compound  symmetry  method  589 nm birefringence  real part of the complex refractive index at 589 nm  theoretical offset of the absorption edge above Eg [eV]
InOF (indium oxyfluoride)  Fddd, orthorhombic  an independent-particle absorption spectrum (r2SCAN+rVV10, shifted to HSE06's gap)  0.026  1.84  0.33